Computed values

According to RPBE//rev-vdW-DF2, HCO on Ru(0001) in the presence of preadsorbed Cp (1.3 × 10¹⁴ cm⁻²) (1.59 nm² surface supercell) (remark: the same calculation in rev-vdW-DF2 missed its lab check on clean surfaces; an adsorbed state may be short-lived) has a formation energy (against CH4(g), H2O(g) and H2(g)) of 1.84 eV.
According to DFT (PBEsol), the band of the Si-O stretch of OH bonded to Si (mixed with the antisymmetric Si-N stretch of NH bonded to two Si; one mode per cell) at the reacting site after the step O-H* + HfCl4 → O-HfCl3* + HCl on (0001) surface of β-Si₃N₄ bearing 6.0 OH and 6.0 NH per square nanometer (1.5 nm² supercell) (remark: not checked against measurements; the product may have lower forms) has an infrared intensity (per cell, field normal to the surface) of 15 km/mol.
According to r2SCAN molecular dynamics, one impact of a neutral 25 eV Ar atom on GaN(0001) with three Cl for every four top Ga atoms (θ_i = 0°, aimed at a spot 0.1 Å from the highest-lying Ga atom, trajectory line 1.78 Å from Cl lying 1.8 Å above the top and 1.85 Å from Cl lying 1.8 Å above the top, T = 0 K, depth counted down from the host's highest atom, negative above it) (remark: one trajectory, not a mean) has a distance from the projectile to its nearest atom (at 1.2 fs) of 3.68 Å, a distance from the projectile to its nearest atom (at 7.1 fs) of 3.13 Å, a distance from the projectile to its nearest atom (at 13 fs) of 2.63 Å, a distance from the projectile to its nearest atom (at 19.2 fs) of 2.22 Å, a distance from the projectile to its nearest atom (at 26.1 fs) of 2.05 Å and a distance from the projectile to its nearest atom (at 34.1 fs) of 1.87 Å.
At the HSE06 on r2SCAN geometries (VASP) level, the P vacancy at the coherent twin boundary on (111) in BP [F-43m] (a rotation twin, charge +1, relative to its site in the bulk on the polar fault's lower-energy side) (remark: not checked against measurements; uncertain by about 0.005 eV from the potential step across the fault) shows a site energy (1.0 Å from the fault's middle towards the cation face, in hexagonal stacking) of 0.144 eV, a site energy (1.6 Å from the fault's middle towards the anion face, in cubic stacking) of 0.084 eV and a site energy (4.3 Å from the fault's middle towards the anion face, in cubic stacking) of 0.012 eV.
At the LC-ωPBE-D3(BJ)/SMD//B3LYP-D4 level, the aqueous cleavage of the Si-O bond of Si(OH)2-O in the ring Si(OH)2O(SiH2O)2 (a cluster model of strained SiO2) by HF2⁻ with NH4⁺ (microsolvated by 3 additional H2O, c(preassociated etchant) = 1 mol/L, associative path) (remark: this method missed its lab check) shows a Gibbs energy of the reactant complex relative to the separated reactants (25 °C) of 10.9 kJ/mol, a Gibbs energy of the first transition state relative to the separated reactants (Si-F forms and H transfer, 25 °C) of 41.9 kJ/mol, a Gibbs energy of the intermediate relative to the separated reactants (adduct, 25 °C) of 27.2 kJ/mol, a Gibbs energy of the second transition state relative to the separated reactants (Si-O breaks and 2 H transfers, 25 °C) of 59.7 kJ/mol and a Gibbs energy of the product complex relative to the separated reactants (25 °C) of 2.5 kJ/mol.
At the r2SCAN+rVV10//rev-vdW-DF2 level, the reaction Al(C2H5)2(acac)* → Al(C2H5)(acac)* + C2H5* on Al-terminated NiAl(100) (acac: acetylacetonate) (remark: the same calculation in rev-vdW-DF2 missed its lab check) shows an activation barrier from the adsorbed reactant of 0.26 eV and an energy of the transition state relative to the gas-phase reactant of -3.31 eV.
According to r2SCAN on r2SCAN+rVV10 geometries, a Ti atom (in Cl3Ti; bonded to 3 Cl, and to 2 O of the surface) of the adsorbed product of the step TiCl3* → TiCl2* + Cl* (earlier: TiCl4 dissociates at its bond to Cl) on bare (-111) surface of monoclinic ZrO₂ (adsorbate coverage of 0.75 per nm²) (remark: the product may have lower forms; less sure, as electrons probably drifted into a level that the hole pulls down) has a Bader charge of Ti (with the core hole, counting its charge) of 1.87 e and an adsorbate's gain of Bader electrons with the core hole (which overstates the charge transfer) of 0.70.
At the B3LYP-D4/C-PCM level, TS1 for Mo–O cleavage by H₃PO₄ in the MoO₃ cluster model MoO₂(OH)-OMoO₂OH in aqueous solution (2 further explicit waters, etchant at 1 mol/L, a path on which the metal first binds the new group; at this point: Mo-O forms and H transfer) shows a Mo-O distance (bond to the leaving group) of 1.954 Å, a magnitude of the imaginary frequency of 646 cm-1, a Mo-O distance (forming bond) of 2.523 Å and an angle between the forming bond and the bond to the leaving group of 77 degrees.
At the r2SCAN+rVV10//rev-vdW-DF2 level, the surface dissociation step CoF₂* + * → CoF* + F* on Co/Si-terminated CoSi₂(110) (remark: this method puts whole depositions too far uphill) shows a reaction energy (each species adsorbed separately) of -1.08 eV.
At the r2SCAN ΔSCF on r2SCAN+rVV10 geometries level, a Ti atom (bonded to 4 Cl, and to 2 O of the surface) of intact adsorbed TiCl4 on pristine surface of amorphous Al₂O₃ (adsorbate coverage of 0.90 per nm²) (remark: not checked against measurements; one small patch, and a learned potential made the glass; at best metastable, as a reacted form is lower; less sure for a transition metal in a compound) shows an initial-state part of the Ti 2p3/2 shift (relative to Ti bonded to 4 Cl in gaseous TiCl4) of 0.54 eV.
According to r2SCAN+rVV10, a Si atom (bonded to N and 3 C) of intact adsorbed trimethyl(pyrrolidino)silane on uncovered (111) face of copper (adsorbate coverage of 0.67 per nm²) has a bond length Si-N of 1.79 Å, a shortest bond length Si-C of 1.86 Å, a longest bond length Si-C of 1.88 Å and a height above the adsorbate-free surface's top heavy atom of 3.6 Å.
According to HSE06 hybrid DFT, Ag on Dy's site in Dy2O3 [Ia-3] (on the 8a site with 6 O neighbours at a mean 2.28 Å) has a distance from the Ag atom to its nearest neighbour, O (charge -1) of 2.24 Å, a displacement of the Ag atom from the lattice site (charge -1) of 0.00 Å, a distance from the Ag atom to its nearest neighbour, O (charge -2) of 2.47 Å and a displacement of the Ag atom from the lattice site (charge -2) of 0.08 Å.